When an S vacancy near the interface of an amorphous HfO2 layer on a WS2 monolayer (depth 1.5 Å in the WS2 monolayer from interface 2, 3 W neighbours) is calculated with HSE06+D3(BJ) (remark: one site in one model; one charge is only metastable; this method missed its lab check), the energy separation from the monolayer WS2 VBM up to the (-1/-2) transition level is 2.17 eV, the transition level below conduction band of monolayer WS2 (-1/-2) is -0.10 eV, the -1/-2 CTL referenced to the VBM of amorphous HfO2 is 3.52 eV and the separation between the amorphous HfO2 conduction-band edge and the -1/-2 trap level, EC − Et is 2.03 eV.